Calculated properties

## film of aluminum on β-Ga₂O₃(100)
r2SCAN with HSE06 band edges results
remark: this method failed its lab check
electron barrier: -0.26 eV
hole barrier: 4.45 eV

## monolayer ZrSe2 on Os(10-10)
r2SCAN+rVV10 with HSE06 band edges results
remark: this method failed a lab check: a barrier's change between two contacts, against spectra
electron barrier: 0.362 eV
hole barrier: 0.68 eV

## Co2Si on 3C-SiC(001)
r2SCAN with HSE06 band edges results
remark: this method failed its lab check
electron barrier: 0.48 eV
hole barrier: 1.74 eV

## nickel germanide (001)/Ca₄As₂O(101) interface
r2SCAN+rVV10 with HSE06 band edges results
remark: this method failed a lab check: a barrier's change between two metals on one substrate
electron barrier: 1.01 eV
hole barrier: 0.85 eV